Calculated properties

Task: estimate the PBE0-D3(BJ)//ωB97X-D3(BJ) result for gaseous Mo(PF3)2⁺ (sextet, cation of: bis(trifluorophosphine)molybdenum) (remark: a ground state's spin is unsure).
Answer: electronic energy of the quartet relative to the sextet 0.14 eV

Q: What does PBE0-D3(BJ)//ωB97X-D3(BJ) give for gaseous FeBr2⁺ (sextet, cation of: iron dibromide) (remark: the quartet is spin-contaminated, so the true gap may differ much)?
A: The electronic energy of the quartet relative to the sextet is 0.72 eV.

Task: estimate the r2SCAN-D4//ωB97X-D3(BJ) result for gaseous MoH2⁻ (sextet, anion of: molybdenum dihydride) (remark: the quartet is spin-contaminated, so the true gap may differ much).
Answer: electronic energy of the quartet relative to the sextet 0.58 eV